Simulation summary

crystal	case	theory	remark	ΔE_elec of reaction [eV]	Gibbs reaction energy at 200 °C, all gases at 1 bar each [eV]	Gibbs reaction energy at 300 °C, all gases at 1 bar each [eV]	Gibbs reaction energy at 400 °C, all gases at 1 bar each [eV]
the reaction MoO2Cl2(g) + 3 SiH4(g) → Mo(s) + SiCl2(g) + 2 SiH3OH(g) + 2 H2(g)	-	rev-vdW-DF2	this method missed its lab check, putting depositions too far uphill	-0.97	-1.58	-1.74	-1.90
the reaction Ir(acac)3(g) + 15/2 H2(g) → Ir(s) + 6 CO(g) + 9 CH4(g)	acac: acetylacetonate	optB88-vdW//rev-vdW-DF2	this method missed its lab check, putting depositions too far uphill	-0.89	-6.05	-7.19	-8.29
reaction Ru(CH3)Cp(CO)2(g) + 16 O3(g) → Ru(s) + 6 CO2(g) + 2 CO(g) + 16 O2(g) + 4 H2O(g)	-	optB88-vdW//rev-vdW-DF2	this method missed its lab check, putting depositions too far uphill	-53.79	-61.11	-62.68	-64.21
the reaction Ni(iPr-dad)2(g) + 1/2 Si2H6(g) → NiSi(s) + 10/3 CH3CHCH2(g) + 2 CH3CN(g) + 2 HCN(g) + 7/2 H2(g)	iPr-dad: 1,4-diisopropyl-1,4-diazabutadiene	r2SCAN+rVV10//rev-vdW-DF2	this method missed its lab check, putting depositions too far uphill	6.31	-1.90	-3.38	-4.87